First-principles data

When CoRh4(001) (space group C2/m) (11.2 Å film) is calculated with DFT (PBEsol), the net magnetic moment μ is 0.40 μB/atom. When AuCuPd6Sn4(10-10) (space group P-3m1) (11.7 Å film) is calculated with DFT (PBEsol), the density of states within about 0.2 eV of the Fermi energy is 0.432 states/eV per atom. We ran r2SCAN meta-GGA on Re substituting for Pt in Pt3In2 (space group P63/mmc) (1 in 24) and found that its ΔE_sub is 2.90 eV. We ran DFT (PBEsol) on a film with its surfaces parallel to the (100) planes of CaIn2Pd4 (about 12 Å thick (on the ordered crystal's own axes), with Ba for the outermost Ca) and found that its avg. NN distance r_NN is 2.685 Å, its thickness between the outermost atoms is 11.52 Å and its nearest-neighbour separation between a substitutional atom and the host film is 3.028 Å. When As2S3Sb4Te (space group Cm) is calculated with MS-B86bl (remark: doubtful: it includes the strain energy of another functional's geometry), the formation energy is -0.06 eV/atom. We ran r2SCAN meta-GGA on Na3Bi3ZrS8 (space group R-3m) and found that its formation energy is -1.07 eV/atom. When Ag substituting for Bi (next to 6 Cu) in AuCu5Sn4Bi2 (space group P3m1) (1 in 6) is calculated with r2SCAN+SOC, the density of states within about 0.4 eV of the Fermi energy is 0.342 states/eV per atom. We ran r2SCAN+rVV10 on a two-dimensional structure of In2S2SeSi (space group P-1) (2 layers) and found that its hole effective mass m_h* harmonically averaged over directions is 0.842 m_e. When Hf6MnPd4Ti (space group I4mm) is calculated with AM05 (remark: not the ground state), the net magnetic moment μ is 0.23 μB/atom. When Cu2GaTi (space group Fm-3m) is calculated with HSE06 hybrid DFT (remark: doubtful: it includes the strain energy of another functional's geometry), the formation energy is -0.25 eV/atom. When Ag2CuSbSe4(100) (space group I-42m) (5.7 Å film) is calculated with r2SCAN meta-GGA, the avg. NN distance r_NN is 2.494 Å, the extent of the slab's atomic coordinates along the surface normal is 5.628 Å and the shortest interatomic distance is 2.404 Å. When Ga3La2Pd4Si (space group C222) is calculated with HSE06 hybrid DFT, the density of states within about 0.4 eV of the Fermi energy is 0.471 states/eV per atom.